Simulation summary

With r²SCAN, we obtain for the (100) facet of tetragonal Sc2CuAu3 [P4mm] (outermost layer half a layer of ScCuAu, subsurface ScAu2) an E_vac − EF of 3.60 eV.
With r²SCAN, we obtain for the (10-11) facet of rhombohedral Sc2N [R-3m] (outermost layer Sc, subsurface N) an E_vac − EF of 3.14 eV.
With r2SCAN+rVV10 with HSE06 band edges, we obtain for Te substituting for Sb in cubic AlSb [F-43m] (in the growth that favours it most) (remark: further charges may be stable) a formation energy (charge +1, Fermi level at VBM) of -0.41 eV and a formation energy (charge -1, Fermi level at VBM) of 2.87 eV.
Calculations on the (010) facet of monoclinic Ge(SeO3)2 [P21/c] (outermost layer O, subsurface O, Se, O and Ge) with r²SCAN yield a specific surface energy of 0.69 J/m2.
With r2SCAN with HSE06 band edges, we obtain for Mg substituting for Sm in tetragonal KNaSmTaO5 [P4/nmm] (in the growth that favours it most) (remark: further charges may be stable) an E_form (EF at midgap) of 1.28 eV.
Calculations on the (010) surface of Au3SnP7 [P21/m] (ending in Au over 2 P, from the bulk band edges) with r²SCAN yield an ionization potential of 5.34 eV.
Calculations on O substituting for P in monoclinic Sr2AlGeP [P21/m] with HSE06 yield a (+/0) level relative to the valence band maximum of 0.67 eV and a (+/0) level's depth below the conduction band minimum of 0.02 eV.
Calculations on an Y antisite on the Zr site in rhombohedral CaY2ZrO6 [R3] (in the growth that favours it most) with r2SCAN with HSE06 band edges (remark: further charges may be stable) yield an E_form (EF at midgap) of -0.28 eV.